{"formula": "monoclinic YLaC2I2", "sg": "Cm", "case": "isolated sheet, 1 monolayer", "xc": "WC", "remark": "doubtful", "work function φ [eV]": 4.58}
{"formula": "BiSnSbTe4", "case": "isolated sheet", "xc": "LDA", "ionization potential (IP) [eV]": 5.35}
{"formula": "monoclinic TiWO4(001) slab", "sg": "P21/c", "case": "d_slab = 4.9 Å", "xc": "PBEsol", "average distance from each atom to its closest neighbor [Å]": 1.869, "film thickness measured between the outermost atomic centers [Å]": 4.341, "minimum atomic pair distance r_min [Å]": 1.766}
{"formula": "orthorhombic AlGa2NAs2(010) slab", "sg": "Imm2", "case": "d_slab = 7.7 Å", "xc": "PBE", "average distance from each atom to its closest neighbor [Å]": 2.187, "film thickness measured between the outermost atomic centers [Å]": 6.466, "minimum atomic pair distance r_min [Å]": 1.932}
{"formula": "RuNiSi4", "sg": "C2/m", "xc": "MACE-MPA-0 (machine-learned potential)", "isotropic shear modulus μ (Hill approximation) [GPa]": 41.43, "Young's modulus (Voigt–Reuss–Hill average) [GPa]": 114.9, "ν (Hill average)": 0.387, "speed of sound (longitudinal, polycrystalline) [km s⁻¹]": 6.484, "polycrystalline transverse sound velocity [km s⁻¹]": 2.785, "θD^el [K]": 387.9}
{"formula": "orthorhombic InSc2N3(001) slab", "sg": "Immm", "case": "d_slab = 19.2 Å", "xc": "LDA", "conduction band minimum below the vacuum level [eV]": 3.67}
{"formula": "orthorhombic CoVSi", "sg": "Pnma", "xc": "PBEsol", "electronic density of states near the Fermi level (within about 0.4 eV) [states/eV per atom]": 0.741}
{"formula": "tetragonal PdRh(110) slab", "sg": "P4/mmm", "case": "d_slab = 9.6 Å", "xc": "PBEsol", "electronic density of states near the Fermi level (within about 0.2 eV) [states/eV per atom]": 1.821}